Formula & Symmetry & Case & Functional & Vacuum work function [eV] \\
\hline
Ir$_2$HfIn (211) & #225 & - & DFT-PBEsol & 4.17 \\
PdSn2 & Fm-3m & (100) surface & DFT-r2SCAN & 4.47 \\
Ti$_3$Ga$_2$N$_2$ (01$\bar{1}$6) & #164 & - & DFT-r2SCAN & 3.78 \\
Ta5MoTe4 & Cmmm & (010) surface & r²SCAN+rVV10 & 3.81 \\
La$_2$Th (11$\bar{2}$0) & #191 & - & r²SCAN+rVV10 & 3.18 \\
NiCu$_2$Be$_3$ (10$\bar{1}$2) & #164 & spin-paired calculation & DFT-r2SCAN & 5.11 \\
V6TcRu & I4/mmm & (104) surface & DFT-r2SCAN & 3.94 \\
SmPd2Pb(10-12) surface & P63/mmc, hexagonal & - & DFT-r2SCAN & 3.66 \\